Simulation summary

Pd4Cu3Al in I4/mmm
functional: r2SCAN meta-GGA
electrons per atom (filled shells, Pd 4d): 9.4
band centre from the Fermi level (filled shells, Pd 4d): -3.32 eV
electrons per atom (filled shells, Cu 3d): 9.8
band centre from the Fermi level (filled shells, Cu 3d): -2.37 eV
electrons per atom (filled shells, Al 3p): 2.1
band centre from the Fermi level (filled shells, Al 3p): -4.27 eV

triclinic Ag3Cr(NH3)6(CN)6·2H2O in P-1, triclinic
functional: r²SCAN+rVV10 shifted to the HSE06 gap
refractive index at 589 nm (at 52° from b): 1.72
refractive index at 589 nm (at 27° from a): 1.75
refractive index at 589 nm (at 32° from c): 1.81